Relaxed structures from a DFT study of a free-standing 1.05 nm thick (10-11) film of Re (P63/mmc); 10 atomic layers, both faces Re-terminated and cut 0.35 Å above the next layer

They can include metastable forms, forms that only their symmetry keeps from distorting, and reference structures, such as a clean host or a free molecule. Many lattices were held, and may come from another functional.

A film (10 Re atoms), relaxed in PBEsol:
10
Lattice="2.7583 0 0 1.3791 5.0611 0 0 0 23.8" pbc="T T F"
Re 2.758 4.813 7.625
Re 2.758 2.074 7.931
Re 1.379 3.618 9.65
Re 1.379 0.861 9.937
Re 2.758 2.496 11.732
Re 1.379 4.82 12.068
Re 1.379 1.394 13.863
Re 2.758 3.698 14.15
Re 2.758 0.181 15.869
Re 1.379 2.503 16.175

A film (10 Re atoms), relaxed in r2SCAN:
10
Lattice="2.7583 0 0 1.3791 5.0611 0 0 0 23.8" pbc="T T F"
Re 2.758 4.781 7.589
Re 2.758 2.12 7.902
Re 1.379 3.618 9.656
Re 1.379 0.863 9.907
Re 2.758 2.478 11.734
Re 1.379 4.838 12.066
Re 1.379 1.392 13.893
Re 2.758 3.698 14.144
Re 2.758 0.135 15.898
Re 1.379 2.535 16.211
